Simulation summary

HSE12 run on Hf2ZrS4Se2, neutral Se vacancy (next to 1 Hf and 2 Zr) in a sheet, 27-atom cell finished: ionization potential (IP) = 5.1 eV
HSE06 run on MgPb4S4Se (1 0 0) surface [Imm2, no. 44], 4.1 Å film finished: ionization potential (IP) = 5.2 eV
GGA-PBEsol run on O4TaY (1 1 0) surface [I4_1md, no. 109], 4.9 Å film finished: ionization potential (IP) = 7.6 eV
LDA run on S7Se3Sn3Zr2 [Cm, no. 8], atomically thin sheet, 1 layer finished: ionization potential (IP) = 6.4 eV
r²SCAN run on Se3SrZr (0 1 0) surface [Pnma, no. 62], 7.9 Å film finished: ionization potential (IP) = 5.6 eV
GGA-PBEsol run on ordered CdS0.25Se0.5Te0.25 (1 0 0) surface [I-42m, no. 121], 6.1 Å film finished: ionization potential (IP) = 5.9 eV
HISS run on Mo5S7SeTe2, sheet (remark: doubtful) finished: ionization potential (IP) = 6.1 eV
HISS run on BaCdOS (11-20) surface [P6_3mc, no. 186], 10.4 Å film finished: ionization potential (IP) = 5.6 eV
HSEsol run on Rb2SiH5F [I4mm], (100) surface, 5.7 Å film finished: ionization potential (IP) = 4.9 eV
v2-sregTM run on Ag2TlAsS4 [I222], (010) surface, 10.1 Å film finished: ionization potential (IP) = 5.3 eV
HISS run on N3TaZn2 (1 0 0) surface [Cmc2_1, no. 36], 9.7 Å film finished: ionization potential (IP) = 6.7 eV
HSE06 run on InGaAsSb [P2221], (110) surface, 17.3 Å film finished: ionization potential (IP) = 5.0 eV